amorphous Si18B59N12H11 (density 2.339 g/cm³) / r2SCAN+rVV10 (remark: a learned potential made the glass) / Young's modulus E: 219.632 GPa / average coordination number: 4.883 / mean bond length: 1.826 Å / energy of formation ΔE_f: -0.044 eV per atom / pressure (p): -0.698 GPa